Calculated properties

When the band of the C-H stretch of CH3 bonded to Si (one mode per cell) at the reacting site after the step O-H* + HfCl4 → O-HfCl3* + HCl on (101) surface of low cristobalite (SiO2) carrying 2.4 Me3SiO and 2.4 OH groups per nm² (supercell cross-section 1.6 nm²) is calculated with DFT (PBEsol) (remark: not checked against measurements; one of several forms of this termination; the product may have lower forms), the infrared intensity (per cell, field normal to the surface) is 0.7 km/mol.
We ran DFT (PBEsol) on the band of the Si-H stretch of SiH bonded to Ge and two Si (one mode per cell) at the reacting site after the step B2H6(g) → BH3* + BH3(g) (at two bonded surface atoms (bare Ge and bare Ge)) on otherwise H-covered Si(110) (1.3 nm² cell) (remark: not checked against measurements; the product may have lower forms) and found that its infrared intensity (per cell, field normal to the surface) is 5.9 km/mol.
When the band of the symmetric N-H stretch of weakly hydrogen-bonded NH2 bonded to Hf and Si (the higher in wavenumber of 2 such; one mode per cell) at the reacting site after the step N-HfCl2(NH2)* + NH3 → N-HfCl(NH2)2* + HCl (earlier: HfCl4 binds at N-H and loses Cl as HCl, then NH3 replaces the grafted group's Cl with NH2, releasing HCl) on (0001) surface of β-Si3N4 bearing 6.0 NH2 and 6.0 NH per square nanometer (supercell cross-section 1.5 nm²) is calculated with DFT (PBEsol) (remark: not checked against measurements; the product may have lower forms; rough, from few k-points), the infrared intensity (per cell, summed over both in-plane directions) is 51 km/mol.